Calculated properties

Rb2CdF4 (I4/mmm, #139) | GGA-PBEsol | average volume per atom 19 Å^3/atom
PtNiZn3 (C2/c, #15) | LDA (remark: doubtful: it includes the strain energy of another functional's geometry) | formation energy per atom -0.4 eV per atom
antiperovskite Cr3NAs, (100) surface, thickness t = 10.5 Å | r²SCAN (remark: doubtful: the cells may be in different spin or electronic states, so their differences needn't come from the stated change) | magnetic moment 1.2 μB/atom
AuAlSe2 (C2/m) | HISS | calculated energy gap 2.2 eV
Fe5Co3Pd2 (P4/mmm) | GGA-PBEsol | K_0 200 GPa
Hf5Ti3C8 (C2/m, #12) | PET-OMat-S (machine-learned potential) | Debye temperature from elastic wave velocities 542.3 K
Hg2ZnSTe2 (Cm, #8) | LDA (remark: doubtful: it includes the strain energy of another functional's geometry) | formation energy per atom -0.2 eV per atom
MgPtAgGa (F-43m, #216) | GGA-PBEsol (remark: without LO-TO splitting) | maximum zone-center phonon frequency (no LO-TO splitting) 273 cm⁻¹
ScZr2Fe (P4mm, #99) | MS-B86bl | electronic density of states near the Fermi level (within about 0.4 eV) 0.862 states/eV per atom
YScPd2 (Fm-3m, #225) | r²SCAN | average volume per atom 20 Å^3/atom
kesterite-type copper zinc tin sulphide, Rh atom occupying a Sn lattice site (RhSn), sublattice concentration 1/4 | LDA (remark: doubtful: it includes the strain energy of another functional's geometry) | energy of substitution 1.3 eV
KLi2Sb (Pmmn, #59), (100) surface, thickness t = 14.2 Å | HSE06 | calculated energy gap 1.6 eV
AlB3As4 (R3m), (11-20) surface, 7.0 Å film | GGA-PBEsol | surface energy 1.0 J/m^2
TaWMo4Al2 (R-3m, #166), (11-20) surface, thickness t = 8.9 Å | EAM (force field) | surface energy 1.7 J/m^2
Ti4CrGa3 (I4/mmm, #139), (100) surface, thickness t = 4.3 Å | r²SCAN | vacuum work function 4.2 eV
RuPtNi2Al2 (P4mm), neutral Al-on-Ni antisite (13-fold site), 24-atom cell, from the pure elements | r²SCAN | E_f -0.6 eV